First-principles data

Task: estimate the r2SCAN+rVV10//rev-vdW-DF2 result for the reaction Ir(C2H4)2(acac)(g) + 3 (CH3)2NNH2(g) → Ir(s) + 3 CH3NCH2(g) + 2 C2H4(g) + 3 HCN(g) + 2 CO(g) + 13/2 H2(g) (acac: acetylacetonate) (remark: this method missed its lab check, putting depositions too far uphill).
Answer: E_elec(products) − E_elec(reactants) 9.72 eV, Gibbs free energy of reaction at 200 °C and 1 bar partial pressure of each gas -1.02 eV, Gibbs free energy of reaction at 300 °C and 1 bar partial pressure of each gas -2.83 eV and Gibbs free energy of reaction at 400 °C and 1 bar partial pressure of each gas -4.66 eV

Q: What does r2SCAN+rVV10//rev-vdW-DF2 give for the reaction 3 Rh(acac)3(g) + 4 SiH3N(CH3)2(g) → Rh3Si4(s) + 4 CH3NCH2(g) + 9 CH3CCH(g) + 63/8 CH2CO(g) + 9/4 CO2(g) + 8 H2(g) + 45/8 H2O(g) (acac: acetylacetonate) (remark: this method missed its lab check, putting depositions too far uphill)?
A: The E_elec(products) − E_elec(reactants) is 31.53 eV, the Gibbs free energy of reaction at 200 °C and 1 bar partial pressure of each gas is 6.21 eV, the Gibbs free energy of reaction at 300 °C and 1 bar partial pressure of each gas is 1.57 eV and the Gibbs free energy of reaction at 400 °C and 1 bar partial pressure of each gas is -3.04 eV.

Task: estimate the rev-vdW-DF2 result for the reaction Rh(CH2CHCH2)3(g) + 9/2 N2H4(g) → Rh(s) + 6 HCN(g) + 15/2 H2(g) + 3/2 N2(g) + 3 CH4(g) (remark: this method missed its lab check, putting depositions too far uphill).
Answer: E_elec(products) − E_elec(reactants) 2.82 eV, Gibbs free energy of reaction at 200 °C and 1 bar partial pressure of each gas -7.72 eV, Gibbs free energy of reaction at 300 °C and 1 bar partial pressure of each gas -9.44 eV and Gibbs free energy of reaction at 400 °C and 1 bar partial pressure of each gas -11.17 eV

Task: estimate the optB88-vdW//rev-vdW-DF2 result for the reaction MoH2Cp2(g) + 20 H2O(g) → Mo(s) + 10 CO2(g) + 26 H2(g) (remark: this method missed its lab check, putting depositions too far uphill).
Answer: E_elec(products) − E_elec(reactants) 6.94 eV, Gibbs free energy of reaction at 200 °C and 1 bar partial pressure of each gas -5.03 eV, Gibbs free energy of reaction at 300 °C and 1 bar partial pressure of each gas -6.61 eV and Gibbs free energy of reaction at 400 °C and 1 bar partial pressure of each gas -8.26 eV

Q: What does optB88-vdW//rev-vdW-DF2 give for the reaction 2 Ru(acac)2(CO)2(g) + 9 SiH2Cl2(g) → Ru2Si3(s) + 6 SiCl2(g) + 6 C2H2(g) + 12 CO(g) + 14 H2(g) + 6 HCl(g) (acac: acetylacetonate) (remark: this method missed its lab check, putting depositions too far uphill)?
A: The E_elec(products) − E_elec(reactants) is 40.78 eV, the Gibbs free energy of reaction at 200 °C and 1 bar partial pressure of each gas is 14.58 eV, the Gibbs free energy of reaction at 300 °C and 1 bar partial pressure of each gas is 9.90 eV and the Gibbs free energy of reaction at 400 °C and 1 bar partial pressure of each gas is 5.21 eV.

Task: estimate the rev-vdW-DF2 result for the reaction TaBr5(g) + 9/2 SiH4(g) → TaSi2(s) + 5/2 SiBr2(g) + 9 H2(g) (remark: this method missed its lab check, putting depositions too far uphill).
Answer: E_elec(products) − E_elec(reactants) 1.58 eV, Gibbs free energy of reaction at 200 °C and 1 bar partial pressure of each gas -2.23 eV, Gibbs free energy of reaction at 300 °C and 1 bar partial pressure of each gas -2.94 eV and Gibbs free energy of reaction at 400 °C and 1 bar partial pressure of each gas -3.67 eV

Task: estimate the RPBE//rev-vdW-DF2 result for the reaction 6 AlH3(N(CH3)3)(g) + 4 Ti(CH3)Cl3(g) → TiAl2(s) + 3 TiCl4(g) + 4 AlH2(CH3)(g) + 6 N(CH3)3(g) + 5 H2(g) (remark: this method missed its lab check, putting depositions too far uphill).
Answer: E_elec(products) − E_elec(reactants) 0.97 eV, Gibbs free energy of reaction at 200 °C and 1 bar partial pressure of each gas -4.50 eV, Gibbs free energy of reaction at 300 °C and 1 bar partial pressure of each gas -5.54 eV and Gibbs free energy of reaction at 400 °C and 1 bar partial pressure of each gas -6.57 eV

Task: estimate the RPBE//rev-vdW-DF2 result for the reaction 6 Al(CH3)3(g) + 1/2 [ScBr3]2(g) → Al3Sc(s) + 3 AlBr(g) + 18 CH3(g) (remark: this method missed its lab check, putting depositions too far uphill).
Answer: E_elec(products) − E_elec(reactants) 34.43 eV, Gibbs free energy of reaction at 200 °C and 1 bar partial pressure of each gas 23.60 eV, Gibbs free energy of reaction at 300 °C and 1 bar partial pressure of each gas 21.68 eV and Gibbs free energy of reaction at 400 °C and 1 bar partial pressure of each gas 19.79 eV

Task: estimate the optB88-vdW//rev-vdW-DF2 result for the reaction Ni(CH2CHCH2)Cp(g) + 1/3 Si3H8(g) → NiSi(s) + 8/5 CpH(g) + 23/15 H2(g) (remark: this method missed its lab check, putting depositions too far uphill).
Answer: E_elec(products) − E_elec(reactants) -1.34 eV, Gibbs free energy of reaction at 200 °C and 1 bar partial pressure of each gas -2.40 eV, Gibbs free energy of reaction at 300 °C and 1 bar partial pressure of each gas -2.60 eV and Gibbs free energy of reaction at 400 °C and 1 bar partial pressure of each gas -2.79 eV

Q: What does RPBE//rev-vdW-DF2 give for the reaction TaCp(CO)4(g) + 3 Al(C2H5)3(g) → Al3Ta(s) + CpH(g) + 9 C2H4(g) + 4 CO(g) + 4 H2(g) (remark: this method missed its lab check, putting depositions too far uphill)?
A: The E_elec(products) − E_elec(reactants) is 9.07 eV, the Gibbs free energy of reaction at 200 °C and 1 bar partial pressure of each gas is -1.14 eV, the Gibbs free energy of reaction at 300 °C and 1 bar partial pressure of each gas is -2.97 eV and the Gibbs free energy of reaction at 400 °C and 1 bar partial pressure of each gas is -4.78 eV.

Task: estimate the RPBE//rev-vdW-DF2 result for the reaction Co(iPr-amd)2(g) + Al(C2H5)3(g) → CoAl(s) + 2 CH3CN(g) + 8 C2H4(g) + 2 HCN(g) + 9/2 H2(g) (iPr-amd: N,N'-diisopropylacetamidinate) (remark: this method missed its lab check, putting depositions too far uphill).
Answer: E_elec(products) − E_elec(reactants) 8.27 eV, Gibbs free energy of reaction at 200 °C and 1 bar partial pressure of each gas -3.82 eV, Gibbs free energy of reaction at 300 °C and 1 bar partial pressure of each gas -5.95 eV and Gibbs free energy of reaction at 400 °C and 1 bar partial pressure of each gas -8.08 eV

Q: What does rev-vdW-DF2 give for the reaction Co(acac)3(g) + 9/2 SiH2I2(g) → CoSi2(s) + 5/2 SiI2(g) + 9/2 C2H2(g) + 6 CO(g) + 21/2 H2(g) + 4 I(g) (acac: acetylacetonate) (remark: this method missed its lab check, putting depositions too far uphill)?
A: The E_elec(products) − E_elec(reactants) is 29.31 eV, the Gibbs free energy of reaction at 200 °C and 1 bar partial pressure of each gas is 12.48 eV, the Gibbs free energy of reaction at 300 °C and 1 bar partial pressure of each gas is 9.46 eV and the Gibbs free energy of reaction at 400 °C and 1 bar partial pressure of each gas is 6.43 eV.

Task: estimate the rev-vdW-DF2 result for the reaction Ru(dmbd)(CO)3(g) + 4 chd(g) → Ru(s) + 2/3 dmbd(g) + 14/3 C6H6(g) + 1/3 CH3CCH(g) + 3 H2O(g) (chd: 1,3-cyclohexadiene, dmbd: 2,3-dimethylbutadiene) (remark: this method missed its lab check, putting depositions too far uphill).
Answer: E_elec(products) − E_elec(reactants) -2.23 eV, Gibbs free energy of reaction at 200 °C and 1 bar partial pressure of each gas -4.53 eV, Gibbs free energy of reaction at 300 °C and 1 bar partial pressure of each gas -4.98 eV and Gibbs free energy of reaction at 400 °C and 1 bar partial pressure of each gas -5.43 eV

Task: estimate the RPBE//rev-vdW-DF2 result for the reaction 11/2 [Al(N(CH3)2)3]2(g) + RuF5(g) → RuAl6(s) + 5 Al(N(CH3)2)2F(g) + 23/2 HN(CH3)2(g) + 23/2 CH3NCH2(g) (remark: this method missed its lab check, putting depositions too far uphill).
Answer: E_elec(products) − E_elec(reactants) 5.56 eV, Gibbs free energy of reaction at 200 °C and 1 bar partial pressure of each gas -13.93 eV, Gibbs free energy of reaction at 300 °C and 1 bar partial pressure of each gas -17.69 eV and Gibbs free energy of reaction at 400 °C and 1 bar partial pressure of each gas -21.41 eV

Task: estimate the r2SCAN+rVV10//rev-vdW-DF2 result for the reaction Ru(chd)(CO)3(g) + SiHCl3(g) → RuSi(s) + C6H6(g) + 3 CO(g) + 3 HCl(g) (chd: 1,3-cyclohexadiene) (remark: this method missed its lab check, putting depositions too far uphill).
Answer: E_elec(products) − E_elec(reactants) 3.93 eV, Gibbs free energy of reaction at 200 °C and 1 bar partial pressure of each gas 0.22 eV, Gibbs free energy of reaction at 300 °C and 1 bar partial pressure of each gas -0.47 eV and Gibbs free energy of reaction at 400 °C and 1 bar partial pressure of each gas -1.15 eV

Task: estimate the rev-vdW-DF2 result for the reaction 9/2 Mo(s) + N2O(g) → 2 Mo2N(s) + 1/2 MoO2(s) (remark: not checked against measurements).
Answer: E_elec(products) − E_elec(reactants) -5.69 eV, Gibbs free energy of reaction at 200 °C and 1 bar partial pressure of each gas -4.91 eV, Gibbs free energy of reaction at 300 °C and 1 bar partial pressure of each gas -4.74 eV and Gibbs free energy of reaction at 400 °C and 1 bar partial pressure of each gas -4.58 eV

Q: What does RPBE//rev-vdW-DF2 give for the reaction 2 Ni(iPr-dad)2(g) + SiCl4(g) + 2 H2(g) → Ni2Si(s) + 4 iPr-dad(g) + 4 HCl(g) (iPr-dad: 1,4-diisopropyl-1,4-diazabutadiene) (remark: this method missed its lab check, putting depositions too far uphill)?
A: The E_elec(products) − E_elec(reactants) is 0.59 eV, the Gibbs free energy of reaction at 200 °C and 1 bar partial pressure of each gas is -2.52 eV, the Gibbs free energy of reaction at 300 °C and 1 bar partial pressure of each gas is -3.14 eV and the Gibbs free energy of reaction at 400 °C and 1 bar partial pressure of each gas is -3.75 eV.

Task: estimate the optB88-vdW//rev-vdW-DF2 result for Ni(PF3)4(g) + 2 SiH3Cl(g) → NiSi2(s) + 4 PF3(g) + 2 H2(g) + 2 HCl(g) (remark: this method missed its lab check, putting depositions too far uphill).
Answer: E_elec(products) − E_elec(reactants) 2.35 eV, Gibbs free energy of reaction at 200 °C and 1 bar partial pressure of each gas -1.22 eV, Gibbs free energy of reaction at 300 °C and 1 bar partial pressure of each gas -1.89 eV and Gibbs free energy of reaction at 400 °C and 1 bar partial pressure of each gas -2.55 eV

Q: What does rev-vdW-DF2 give for the reaction CoH(PF3)4(g) + SiH3N(CH3)2(g) → CoSi(s) + 4 PF3(g) + CH3NCH2(g) + 5/2 H2(g) (remark: this method missed its lab check, putting depositions too far uphill)?
A: The E_elec(products) − E_elec(reactants) is 2.18 eV, the Gibbs free energy of reaction at 200 °C and 1 bar partial pressure of each gas is -2.08 eV, the Gibbs free energy of reaction at 300 °C and 1 bar partial pressure of each gas is -2.86 eV and the Gibbs free energy of reaction at 400 °C and 1 bar partial pressure of each gas is -3.64 eV.

Task: estimate the optB88-vdW//rev-vdW-DF2 result for the reaction Rh(MeCp)(chd)(g) → Rh(s) + 33/4 C(s) + 15/4 CH4(g) (chd: 1,3-cyclohexadiene) (remark: this method missed its lab check, putting depositions too far uphill).
Answer: E_elec(products) − E_elec(reactants) -5.15 eV, Gibbs free energy of reaction at 200 °C and 1 bar partial pressure of each gas -6.90 eV, Gibbs free energy of reaction at 300 °C and 1 bar partial pressure of each gas -7.22 eV and Gibbs free energy of reaction at 400 °C and 1 bar partial pressure of each gas -7.53 eV

Task: estimate the rev-vdW-DF2 result for the reaction Ti(N(CH3)2)2Cl2(g) + 6 SiH3Cl(g) → TiSi2(s) + 2 CH3NCH2(g) + 4 SiCl2(g) + 10 H2(g) (remark: this method missed its lab check, putting depositions too far uphill).
Answer: E_elec(products) − E_elec(reactants) 7.83 eV, Gibbs free energy of reaction at 200 °C and 1 bar partial pressure of each gas 1.69 eV, Gibbs free energy of reaction at 300 °C and 1 bar partial pressure of each gas 0.59 eV and Gibbs free energy of reaction at 400 °C and 1 bar partial pressure of each gas -0.53 eV

Task: estimate the optB88-vdW//rev-vdW-DF2 result for the reaction 2 Ir(C2H4)2Cp(g) + 9 AlH3(N(CH3)3)(g) → Ir2Al9(s) + 2 CpH(g) + 9 N(CH3)3(g) + 4 C2H4(g) + 25/2 H2(g) (remark: this method missed its lab check, putting depositions too far uphill).
Answer: E_elec(products) − E_elec(reactants) -4.37 eV, Gibbs free energy of reaction at 200 °C and 1 bar partial pressure of each gas -14.93 eV, Gibbs free energy of reaction at 300 °C and 1 bar partial pressure of each gas -16.99 eV and Gibbs free energy of reaction at 400 °C and 1 bar partial pressure of each gas -19.06 eV

Q: What does RPBE//rev-vdW-DF2 give for the reaction IrH(PF3)4(g) + 2 SiH3Cl(g) → IrSi(s) + 4 PF3(g) + SiCl2(g) + 7/2 H2(g) (remark: this method missed its lab check, putting depositions too far uphill)?
A: The E_elec(products) − E_elec(reactants) is 1.67 eV, the Gibbs free energy of reaction at 200 °C and 1 bar partial pressure of each gas is -2.45 eV, the Gibbs free energy of reaction at 300 °C and 1 bar partial pressure of each gas is -3.21 eV and the Gibbs free energy of reaction at 400 °C and 1 bar partial pressure of each gas is -3.97 eV.

Task: estimate the rev-vdW-DF2 result for the reaction 5/2 Mo(s) + CH3OH(g) → Mo2C(s) + 1/2 MoO2(s) + 2 H2(g) (remark: not checked against measurements).
Answer: E_elec(products) − E_elec(reactants) -1.41 eV, Gibbs free energy of reaction at 200 °C and 1 bar partial pressure of each gas -2.13 eV, Gibbs free energy of reaction at 300 °C and 1 bar partial pressure of each gas -2.19 eV and Gibbs free energy of reaction at 400 °C and 1 bar partial pressure of each gas -2.26 eV